Calculated properties

## V2Ni9Pt (P4/mmm, tetragonal)
r²SCAN results
nearest-neighbour V–Ni distance: 2.40 Å
smallest nickel–nickel separation d_min: 2.46 Å
nearest-neighbour Ni–Pt distance: 2.51 Å

## Ag2GeBr4 (Fdd2, orthorhombic)
r²SCAN+rVV10 results
average electron effective mass: 0.43 mₑ

## PtTe2 (Cmcm, orthorhombic)
r²SCAN+rVV10 results
DOS(E_F) (with SOC): 0.34 per eV per atom

## YMg2Au4Ga (R-3m, rhombohedral)
r²SCAN results
reflectivity (450 nm): 69 %
reflectivity (550 nm): 66 %
reflectivity (633 nm): 66 %
reflectivity (650 nm): 66 %